{"formula": "Cs3LaTe2O9", "sg": "P63/mmc", "xc": "r2SCAN", "5p orbital population per Cs atom (occupied states)": 5.9, "centre of gravity of the occupied Cs 5p states with respect to the top of the valence band [eV]": -6.12, "5d orbital population per La atom (occupied states)": 1.2, "centre of gravity of the occupied La 5d states with respect to the top of the valence band [eV]": -3.02, "4f orbital population per La atom (occupied states)": 0.2, "centre of gravity of the occupied La 4f states with respect to the top of the valence band [eV]": -1.79}
{"formula": "Cs2NiP2", "sg": "Cmcm", "xc": "r2SCAN+rVV10", "computed band gap Eg [eV]": 0.6}
{"formula": "Ni2ZnGa", "sg": "P4/mmm", "xc": "r2SCAN", "4p orbital population per Ga atom (occupied states)": 2.8, "centre of gravity of the occupied Ga 4p states with respect to the Fermi energy [eV]": -4.53}
{"formula": "BaAg2In4", "sg": "Cmmm", "xc": "r2SCAN", "computed band gap Eg [eV]": 0.0}
{"formula": "K4AuOBr", "sg": "Cmcm", "xc": "r2SCAN+rVV10", "main component Vzz of the EFG tensor at O [×10²¹ V/m²]": 1.33, "O quadrupolar asymmetry parameter ηQ": 0.01, "abs(CQ) for O [MHz]": 0.826, "highest ν_NQR(O) [MHz]": 0.248, "main component Vzz of the EFG tensor at Br [×10²¹ V/m²]": -1.95, "Br quadrupolar asymmetry parameter ηQ": 0.03}
{"formula": "Zr2Ta3W", "sg": "R-3m", "xc": "r2SCAN", "plasma frequency [eV]": 3.81, "Fermi-surface rms average of vF [×10⁵ m/s]": 2.72, "ρ0λ product [×10⁻¹⁶ Ω m²]": 10.0, "smallest intraband plasma frequency [eV]": 3.79, "maximum plasma frequency [eV]": 3.86, "resistivity–mean free path product along the best axis [×10⁻¹⁶ Ω m²]": 9.30}
{"formula": "LaAuSn", "sg": "P-6m2", "xc": "HSE06", "computed band gap Eg [eV]": 0.0}
{"formula": "Zr2W2C3", "sg": "C2/m", "xc": "r2SCAN", "average interband contribution to Im(ε) in the 800–2500 nm range": 28}
{"formula": "HgCoBr4", "sg": "P-42c", "xc": "r2SCAN+U+rVV10", "valence-band hole effective mass within the ab plane [m_0]": 1.6, "effective mass of holes in the c direction [m_0]": 1.6}
{"formula": "Al(HPO4)(H2PO4)·4H2O", "sg": "P21", "xc": "r2SCAN+rVV10", "effective mass of holes in the c direction [m_0]": 5.7, "hole effective mass along b [m_0]": 30}
{"formula": "Sc2RhAl3", "sg": "P63/mmc", "xc": "r2SCAN", "log-log slope of magnetic moment versus volume": 1.51, "inverse volume compressibility [GPa]": 118}
{"formula": "Hg3ZrTe2Br6", "sg": "C2/m", "xc": "r2SCAN+rVV10", "main component Vzz of the EFG tensor at Zr [×10²¹ V/m²]": -1.49, "Zr quadrupolar asymmetry parameter ηQ": 0.53, "abs(CQ) for Zr [MHz]": 6.34, "highest ν_NQR(Zr) [MHz]": 1.81, "main component Vzz of the EFG tensor at Te [×10²¹ V/m²]": -32.8, "Te quadrupolar asymmetry parameter ηQ": 0.57}
{"formula": "CaCo2Ga", "sg": "Pmma", "xc": "r2SCAN", "mean Bader basin volume V_Bader of Ca [Å3]": 13.8, "mean Bader basin volume V_Bader of Co [Å3]": 14.7, "mean Bader basin volume V_Bader of Ga [Å3]": 24.9}
{"formula": "Ba2Sr2Ca5", "sg": "C2/m", "xc": "r2SCAN", "mean Bader basin volume V_Bader of Ba [Å3]": 50.9, "mean Bader basin volume V_Bader of Sr [Å3]": 40.4, "mean Bader basin volume V_Bader of Ca [Å3]": 55.4}
{"formula": "Ba2Zn4GaSi3", "sg": "P-4m2", "xc": "r2SCAN", "mean Bader basin volume V_Bader of Ba [Å3]": 24.8, "mean Bader basin volume V_Bader of Zn [Å3]": 16.8, "mean Bader basin volume V_Bader of Ga [Å3]": 20.5, "mean Bader basin volume V_Bader of Si [Å3]": 23.5}
{"formula": "LiLa2FeO6", "sg": "R-3", "xc": "r2SCAN+U", "shear modulus G [GPa]": 65.4, "elastic modulus [GPa]": 168, "Poisson's ratio (μ)": 0.28, "mass per unit volume [g/cc]": 6.43, "inverse volume compressibility [GPa]": 127, "A^U": 0.51}
{"formula": "C16H12MnN2O4", "sg": "P-1", "xc": "HSE06", "computed smallest direct band-gap energy Eg,dir [eV]": 2.68}
{"formula": "In2Sn", "sg": "Fm-3m", "xc": "r2SCAN", "wavelength of the dip in reflectivity [nm]": 570, "reflectivity at the dip [%]": 60}
{"formula": "FeHfBr6", "sg": "C2/c", "xc": "r2SCAN+U+rVV10 shifted to the HSE06 gap", "zero-frequency electronic refractive index": 2.06, "optical dielectric constant": 4.22, "index of refraction at 589 nm": 2.14, "long-wavelength birefringence": 0.041, "birefringence at 589 nm": 0.052, "νd": 17}
{"formula": "HgGe4Br8", "sg": "C2/m", "xc": "r2SCAN+rVV10", "computed band gap Eg [eV]": 2.1}
{"formula": "HfZr3BN3", "sg": "Pm-3m", "xc": "r2SCAN", "L* (CIELAB colour)": 73, "a* value": 2, "b*": 12, "chroma C*": 12}
{"formula": "C18H16BrN", "sg": "P-1", "xc": "HSE06", "computed band gap Eg [eV]": 3.9}
{"formula": "MgZr4Ru5", "sg": "P4/mmm", "xc": "r2SCAN", "L* (CIELAB colour)": 74, "a* value": 2, "b*": -3, "chroma C*": 4}
{"formula": "Li3Ce3TiS8", "sg": "R-3m", "xc": "r2SCAN", "site-projected magnetic moment of Ce [μB]": 0.95, "site-projected magnetic moment of Ti [μB]": 0.09}
{"formula": "CaLa2Ni2", "sg": "P4/mbm", "xc": "r2SCAN", "mean atomic volume [Å3/atom]": 25}
{"formula": "Rb2Na2CeSe4", "sg": "C2/m", "xc": "r2SCAN+rVV10", "convex hull distance ΔE_hull [meV atom⁻¹]": 55, "cohesion energy [eV/atom]": 3.64, "mass per unit volume [g/cc]": 4.10}
{"formula": "TmSeF", "sg": "Pnma", "xc": "r2SCAN", "electron effective mass m* [m_0]": 1.50}
{"formula": "KCaIBr2", "sg": "Cmcm", "xc": "r2SCAN+rVV10", "electron effective mass along the a axis [m_0]": 0.45, "electron effective mass me* along the b direction [m_0]": 1.1, "effective electron mass in the c direction [m_0]": 2.4}
{"formula": "Sr4Zn2AlSi5", "sg": "P-6m2", "xc": "r2SCAN", "L* (CIELAB colour)": 65, "a* value": 1, "b*": -6, "chroma C*": 6}
{"formula": "K2Ag4Se3", "sg": "C2/m", "xc": "r2SCAN", "mean Bader basin volume V_Bader of K [Å3]": 21.7, "mean Bader basin volume V_Bader of Ag [Å3]": 20.4, "mean Bader basin volume V_Bader of Se [Å3]": 33.6}
{"formula": "GdYZr2Sb2", "sg": "I4mm", "case": "155Gd Mössbauer spectrum", "xc": "r2SCAN+rVV10", "gadolinium isomer shift δIS (rel. to source in SmPd3 matrix) [mm/s]": 0.53, "signed quadrupole coupling constant (QCC) of Gd [mm/s]": -3.29, "main component Vzz of the EFG tensor at Gd [×10²¹ V/m²]": -7.47, "Gd quadrupolar asymmetry parameter ηQ": 0.00}
{"formula": "Zr2Cu2GeSiAs2", "sg": "P-4m2", "xc": "r2SCAN", "imaginary part of the dielectric constant due to interband transitions at 3 eV": 15, "imaginary part of the dielectric constant due to interband transitions at 5 eV": 12}